{"compound": "orthorhombic WSi2 (tungsten silicide)", "space_group": "Fddd", "system": "temperature: 300", "method": "Boltzmann equation in PET-MAD, on a structure that the potential relaxed and DFT didn't", "remark": "without scattering by electrons; metallic, and in good metals electrons carry most of the heat; the lattice part leaves out scattering by electrons, so may be too high", "mean lattice thermal conductivity at 300 K by the Boltzmann equation in a learned potential [W/(m K)]": 16.44, "mean lattice thermal conductivity with one isotope of each element at 300 K by the Boltzmann equation in a learned potential [W/(m K)]": 16.88, "lab value": "WSi2 (I4/mmm): thermal conductivity = 47.7 W/(m K) (293 K)"}
{"compound": "orthorhombic CuPd3O4 (copper palladium oxide)", "space_group": "Pmna", "system": "temperature: 300", "method": "Boltzmann equation in PET-MAD, on a structure that the potential relaxed and DFT didn't", "share of the lattice thermal conductivity that is tunnelling between modes at 300 K by the Boltzmann equation in a learned potential [%]": 1.00, "share of the heat-carrying phonons' scattering that is by four-phonon collisions at 300 K by the Boltzmann equation in a learned potential [%]": 7.0, "free path beyond which half of the heat is carried at 300 K by the Boltzmann equation in a learned potential [nm]": 108.5, "lattice thermal conductivity along a at 300 K by the Boltzmann equation in a learned potential [W/(m K)]": 37.31, "lattice thermal conductivity along b at 300 K by the Boltzmann equation in a learned potential [W/(m K)]": 30.93, "lattice thermal conductivity along c at 300 K by the Boltzmann equation in a learned potential [W/(m K)]": 40.05}